Computed values

VZrS$_{3}$Se (Pm), -1.5% uniaxial deformation along [010] | optB88-vdW+SOC | net magnetization: 0.17 Bohr magnetons per atom
NiPt$_{2}$Fe (P4/mmm), under +4.5% shear between [110] and [001] | r2SCAN-L | net magnetization: 1.21 Bohr magnetons per atom
Cs2LiVI6 (P-3m1), +3% uniaxial strain along [0001], other dimensions held | PBEsol | net magnetization: 0.20 Bohr magnetons per atom
Al$_{2}$Fe$_{7}$ (P$\bar{3}$m1), pressurized to 10 GPa | PBEsol | net magnetization: 1.41 Bohr magnetons per atom
MgV2TaO6 (R3) | HSE06 | net magnetization: 0.50 Bohr magnetons per atom
Co5Ni3 (Cmmm) | PBEsol | net magnetization: 1.24 Bohr magnetons per atom
Fe$_{3}$As (Pm$\bar{3}$m) | LDA | net magnetization: 1.77 Bohr magnetons per atom
Co$_{2}$BaSi (P6$_{3}$/mmc), (0001)-plane biaxial strain: -3.6%, cell clamped out of plane | r²SCAN | net magnetization: 0.76 Bohr magnetons per atom
Cd$_{4}$Rh$_{2}$Mn (P4/mmm) | vdW-DF2 | net magnetization: 0.00 Bohr magnetons per atom
Al$_{2}$Mn$_{3}$Si (Cmmm) | LDA | net magnetization: 1.05 Bohr magnetons per atom
Co$_{2}$FeHf$_{3}$ (P4/mmm) | MS0 (remark: doubtful) | net magnetization: 0.35 Bohr magnetons per atom
Pt$_{4}$Co$_{5}$Ti (P4/mmm), using the TiCo$_{5}$Al$_{4}$ cell parameters | PBEsol | net magnetization: 0.76 Bohr magnetons per atom
NiCo$_{3}$Pt (R3m), +0.75% uniaxial deformation along [010] | HSE06 | net magnetization: 1.47 Bohr magnetons per atom
CuCo$_{3}$Cr$_{2}$ (P4/mmm) | LDA | net magnetization: 0.00 Bohr magnetons per atom
CoO2 (R-3m) | HSE06+D3(BJ) | net magnetization: 0.33 Bohr magnetons per atom
Hf4Ru3Co (Pmmm), +0.5% biaxial strain in the (001) plane | MS0 | net magnetization: 0.16 Bohr magnetons per atom
NiPS$_{3}$ (C2/m), uniaxial ε_[100] = +3%, ε$_{⊥}$ = 0 | HSEsol | net magnetization: 0.00 Bohr magnetons per atom
L12 InNi$_{3}$ | r²SCAN | net magnetization: 0.23 Bohr magnetons per atom
CuOsC$_{5}$N$_{6}$O (I4mm) | r²SCAN | net magnetization: 0.07 Bohr magnetons per atom
NiCdO$_{2}$ (Pmmm), using the MgNiO$_{2}$ cell parameters | LDA+U | net magnetization: 0.00 Bohr magnetons per atom
Mg$_{6}$FeGe$_{2}$ (P$\bar{6}$2m), (11$\bar{2}$0)-plane biaxial strain: -4.5%, cell clamped out of plane | BEEF-vdW | net magnetization: 0.17 Bohr magnetons per atom
Cu$_{4}$U$_{2}$P$_{5}$ (I4/mmm) | r2SCAN+SOC | net magnetization: 0.30 Bohr magnetons per atom
TiMnCu$_{2}$S$_{4}$ (Fmm2) | AM05 | net magnetization: 0.00 Bohr magnetons per atom
Pt$_{2}$MnSe$_{6}$ (C2/m), (110)-layered antiferromagnetic order | HSE06 | net magnetization: 0.01 Bohr magnetons per atom